Calculated properties

Crystal & Space group & Theory & E$_{form}$ [eV/atom] \\
\hline
Li$_2$MgBr$_3$Cl & No. 38 & PBEsol & -1.72 \\
PtNi2Si4 & R-3m & r2SCAN & -0.49 \\
intermetallic SrNiCu$_2$ & No. 166 & PBEsol & -0.03 \\
AuAlS$_2$ (gold aluminum sulfide) & No. 49 & r2SCAN+D3(BJ) & -0.85 \\
Zr$_3$SnSe$_8$ (zirconium tin selenide) & No. 166 & r2SCAN+D3(BJ) & -1.24 \\
Ta$_4$VN$_5$ (tantalum vanadium nitride) & No. 187 & PBEsol & -1.31 \\
Ba3Lu2Se6 & I4/mmm & MACE-MPA-0 (machine-learned potential) & -1.90 \\
Ir$_2$Si (iridium silicide) & No. 225 & LDA & -0.46 \\
Ba$_2$ZnO$_3$ (barium zinc oxide) & No. 62 & r2SCAN+D3(BJ)-ATM & -2.47 \\
Hf$_3$Zr$_2$SSe$_9$ & No. 156 & vdW-DF2 & -1.40 \\
ScZrSnN & P63mc & PBEsol & -1.37 \\
Cu2GeS2Se & Imm2 & HSE06 & -0.42 \\